Calculated properties

formula; space group; case; method; work function [eV]
Ca2ScPd3; P4/mmm; (110) surface, 9.5 Å film; r2SCAN+SOC; 3.10
hexagonal CeSn intermetallic; P63/mmc, no. 194; (10-10)-oriented surface, slab thickness = 15.1 Å; DFT-PBEsol; 4.42